Calculated properties

Crystal & Case & Theory & Remark & E_vac − E_VBM [eV] \\
\hline
BiIn2SbTe6 & sheet, -2% uniaxial strain along a shortest lattice vector & GGA-PBEsol & doubtful & 5.19 \\